Simulation summary

mBJ gives laffittite (HgAgAsS3) an electron effective mass m* of 0.63 mₑ.
r2SCAN+D3(BJ) gives In4Ga4SSe7 [P3m1] an electron effective mass m* of 0.16 mₑ.
PBEsol predicts that ordered W0.5Mo0.5O3 [Pmm2] (-0.75% [001] uniaxial strain) (remark: doubtful: the gap is so narrow that the bands may be inverted) has an electron effective mass m* of 0.22 mₑ.
LDA gives ZrSi2O6 [C222] an electron effective mass m* of 0.60 mₑ.
LDA predicts that vacancy-ordered double perovskite Rb2TeCl6 ((001) plane strained biaxially by -2.4%) has an electron effective mass m* of 0.43 mₑ.
PBE predicts that ZrLu2N2S2 [P-6m2] (lattice parameters set to Y2ZrN2S2 values) has an electron effective mass m* of 0.57 mₑ.
GFN1-xTB (tight binding) gives a sheet of WMoS4 (+0.5% biaxial strain in its plane) an electron effective mass m* of 0.49 mₑ.
rev-vdW-DF2 predicts that PbGeSSe [Pm] (remark: doubtful: the gap is so narrow that the bands may be inverted) has an electron effective mass m* of 0.19 mₑ.
r2SCAN predicts that ordered CdS0.6Se0.4 [Cm] ((001) plane strained biaxially by -1.5%) has an electron effective mass m* of 0.12 mₑ.
PBE gives Y2LuO4Cl [P4/mmm] (at a pressure of 3 GPa) an electron effective mass m* of 0.52 mₑ.
PBE predicts that Al2GaN3 [Cm] (-3.6% [100] uniaxial strain) has an electron effective mass m* of 0.27 mₑ.
r2SCAN+D3(BJ) predicts that Na2O [Fm-3m] (shear strain of +4.5% between the [001] and [110] directions) has an electron effective mass m* of 0.37 mₑ.
AM05 predicts that TiBi2SrO6 [R32] has an electron effective mass m* of 0.89 mₑ.
PBE gives ScBiO3 [R3m] an electron effective mass m* of 0.52 mₑ.
PBE predicts that Zn2Be3Mg3S8 [C2/m] (at a pressure of 8 GPa) has an electron effective mass m* of 0.38 mₑ.
r2SCAN predicts that Bi2NbTaO10 [Pm] (lattice parameters set to TaNbV2O10 values) has an electron effective mass m* of 0.59 mₑ.
RPBE gives ZnScInO4 [R3m] an electron effective mass m* of 0.29 mₑ.
PBEsol predicts that Zn6Se3TeS2 [P2] has an electron effective mass m* of 0.09 mₑ.
PBE+D3(BJ) gives AlB3P4 [P-6m2] an electron effective mass m* of 0.31 mₑ.
PBEsol+D3 gives CuLu3S3Te2 [P-62m] ((10-10) plane strained biaxially by -1.5%) (remark: doubtful) an electron effective mass m* of 0.60 mₑ.
PBEsol predicts that an atomically thin sheet of MoWSe3Te (uniaxial strain of -0.75% in the sheet plane, transverse to the shortest primitive vector) (remark: doubtful) has an electron effective mass m* of 0.52 mₑ.
LDA gives ordered Mg0.5Zn0.5Se [R-3m] (remark: doubtful: the gap is so narrow that the bands may be inverted) an electron effective mass m* of 0.21 mₑ.
r2SCAN predicts that Ta2O5 [Pbam] has an electron effective mass m* of 0.69 mₑ.
PBEsol predicts that ScTaO4 [P21/c] (on the lattice of YTaO4) has an electron effective mass m* of 0.69 mₑ.
r2SCAN predicts that an atomically thin sheet of SnGaSbS4 has an electron effective mass m* of 0.56 mₑ.
PBEsol gives Ge3Si3N8 [P-6] an electron effective mass m* of 0.36 mₑ.
PBE predicts that Li5ZrP3 [C2/c] (remark: doubtful) has an electron effective mass m* of 0.52 mₑ.
PBEsol gives ordered Ga0.5Al0.5As [Cm] ((001) plane strained biaxially by +1%) an electron effective mass m* of 0.08 mₑ.
rev-vdW-DF2 predicts that HfZn2SiO6 [R3] (at a pressure of 4 GPa) has an electron effective mass m* of 0.37 mₑ.
GLLB-SC gives Hf2SnBaO6 [Pmm2] ((001) plane strained biaxially by +1.6%) (remark: doubtful) an electron effective mass m* of 0.84 mₑ.
optB86b-vdW predicts that BaSrZr2O6 [Amm2] (+1.5% shear strain between [010] and [001]) has an electron effective mass m* of 0.58 mₑ.
PBE gives InSc2YN4 [I-4m2] an electron effective mass m* of 0.31 mₑ.